Simulation summary

We ran r2SCAN+rVV10 on MgTaPtAu (P4mm) and found that its density of states within about 0.2 eV of the Fermi level is 0.524 states/eV per atom and its mean Fermi velocity is 5.650 10⁵ m/s.
We ran LDA on Co4PtMn3 (R3m) (remark: doubtful) and found that its density of states within about 0.2 eV of the Fermi level is 1.484 states/eV per atom, its spin polarisation near the Fermi level is -17.15 % and its largest spin moment on one atom is 1.517 μB.
When orthorhombic SrCuO<sub>2</sub> (at 10 gigapascals) is calculated with PBEsol, the density of states within about 0.2 eV of the Fermi level is 0.165 states/eV per atom.
We ran MVS on L12 Ag<sub>3</sub>In (+3.6% strain along [111], no Poisson relaxation) and found that its density of states within about 0.2 eV of the Fermi level is 0.293 states/eV per atom and its mean Fermi velocity is 12.66 10⁵ m/s.